{"formula": "wurtzite AlN", "sg": "P63mc", "case": "Hf on Al's site next to Zr on Al's site, charge 0, spin 1, about Cs symmetry, nucleus: N with 2 Al at 1.82 Å, 1 Hf at 2.10 Å and 1 Zr at 2.11 Å, 2.11 Å from the atom with the most spin", "xc": "HSE06", "remark": "the ground state is unsure", "isotropic part of the nitrogen-14 hyperfine tensor [MHz]": -2.01, "axial part b of the ¹⁴N hyperfine interaction (A∥ = a_iso + 2b) [MHz]": -1.14, "e²Qq/h (¹⁴N) [MHz]": -0.64, "EFG asymmetry (Vxx − Vyy)/Vzz": 0.58, "atomic spin population (Voronoi partitioning) [electrons]": 0.118, "atomic s spin population ρs (PAW sphere) [electrons]": -0.001}
{"formula": "initially bare amorphous InGaZnO4, then modified (added HF: 3.4 per nm²)", "case": "recoil ejection of InF from the surface, kick along the outward normal to the group InF as a whole, which has 4 In-O bonds to the surface and whose In lies 1.92 Å below the highest atom, 1.16 nm² cell at 0 K", "xc": "PBEsol on r2SCAN geometries", "remark": "not checked against measurements; a learned potential made the glass", "frozen-geometry removal energy E_rem of neutral InF [eV]": 7.62}
{"formula": "chlorine-terminated rutile TiO2 (110) facet with 2.6 bridging and 2.6 singly coordinated Cl per nm²", "case": "etch step *TiCl2 + HCl(g) → *TiCl2-Cl + H (on 1 O), where Cl is shared with Ti (HCl splitting its H-Cl bond), initial bonds (Å) of one Ti at the site: O 1.83, O 1.84, O 1.96, O 2.01, Cl 2.47, Cl 2.50, cell area (nm²): 1.15", "xc": "rev-vdW-DF2//r2SCAN+rVV10", "remark": "not checked against measurements; a higher saddle may lie on the way; includes the strain of a crowded layer; sensitive to the slab's thickness; the saddle covers only a later part of the step", "reaction barrier with respect to the adsorbed reactant [eV]": 1.20, "energy of the TS referenced to the separated reactants [eV]": 0.65, "largest cumulative energy rise between any state and a later one on the reaction pathway [eV]": 1.20}
{"formula": "hydroxylated α-Al2O3(0001), with 15.3 bridging OH per nm²", "case": "band of the O-H stretch of OH bonded to two Al (one mode per cell) at the reacting site after the step O-SiMe3* + Al2Me6 → O-Al2Me5* + SiMe4 (earlier: SiMe3(NMe2) binds at O-H and loses NMe2 as HNMe2), 1.4 nm² cell", "xc": "PBEsol", "remark": "such values missed their lab check in r2SCAN+rVV10; the product may have lower forms", "harmonic normal-mode frequency [cm^-1]": 3755}
{"formula": "Ga dangling bond (backed by three N) with added NH2 near the interface of Al2SiO5 on GaN(0001)", "case": "Al2SiO5/GaN interface 1, gallium-polar (0001) orientation of the GaN, 0.8 Å into the GaN", "xc": "r2SCAN", "remark": "one site in one model; the site was built around H, so may be tight; a lower structure may be missing; the passivant also bonds to other atoms; its depth differs with its charge; not checked against measurements", "binding energy with respect to a gas-phase NH2 radical, positive when bound, with charge q = 0 before and after [eV]": 2.81, "energy released on binding a free NH2 radical, Fermi level at the middle of the GaN band gap [eV]": 1.75, "Eb(NH2) relative to the isolated NH2 radical, Eb > 0 if bound, EF = EC of GaN [eV]": 2.81}
{"formula": "F-terminated m-HfO2(-111) (18.3 F nm⁻²)", "case": "surface Hf atom (bonded to 4 F and 4 O; 2.3 Å below the adsorbate-free surface's top heavy atom) beside intact adsorbed BF3, adsorbate coverage of 0.76 per nm²", "xc": "r2SCAN on r2SCAN+rVV10 geometries", "remark": "the surface is metastable, as it has a lower form; a bond of the surface opens", "ground-state Bader charge of Hf [e]": 2.75, "Hf Bader charge (core-hole state, incl. hole charge) [e]": 2.93}
{"formula": "alpha-quartz SiO2", "sg": "P3221", "case": "Zr on Si's site next to interstitial Cu, charge +2, spin 1/2, about C1 symmetry, nucleus: Zr with 4 O at 1.88 to 2.06 Å, part of the defect, 3.0 Å from the atom with the most spin", "xc": "DD-PBE0 on HSE06 geometries", "remark": "hardly checked against measurements for such a metal; the isotropic part is numerically unsure by about 3 MHz; the isotropic part lacks core polarization", "⁹¹Zr isotropic hyperfine coupling constant [MHz]": 3.29}
{"formula": "4H-SiC", "sg": "P63mc", "case": "Tc on Si's site, 4H polytype, charge +1, spin 1, on the quasi-cubic site of Si, about C3v symmetry, nucleus: Tc with 4 C at 1.97 to 1.99 Å, part of the defect and with the most spin", "xc": "PBEsol on HSE06 geometries", "atomic spin population (Voronoi partitioning) [electrons]": 1.352}